Calculated properties

Pt(111)/PtSi(111) interface | r2SCAN+rVV10 (remark: this method failed its lab check) | work of separation 3.56 J/m² | work of adhesion (at most twice the metal's surface energy) 3.56 J/m² | contact angle 46 degrees
hexagonal Ti5Si3(0001) grown on tetragonal CuAl2(110) | r2SCAN+rVV10 | work of separation 3.33 J/m² | shortest distance across 2.48 Å | contact potential -1.64 eV